[r2SCAN on HSE06 geometries] sapphire (Al2O3), aluminum-site vacancy, charge 0, spin 3/2, about C3 symmetry, nucleus: Al with 6 O at 1.85 to 1.97 Å, 4.0 Å from the atom with the most spin, mean of 3 alike (remark: the ground state is unsure): e²qQ/h of ²⁷Al = 2.54 MHz, net spin within the atom's Voronoi cell = 0.006 electrons
[r2SCAN on HSE06 geometries] wurtzite AlN (P63mc), Cl on N's site, charge +1, spin 1/2, about Cs symmetry, nucleus: Al with 4 N at 1.85 to 1.92 Å, 4.84 Å from the atom with the most spin: e²qQ/h of ²⁷Al = 3.24 MHz, net spin within the atom's Voronoi cell = 0.010 electrons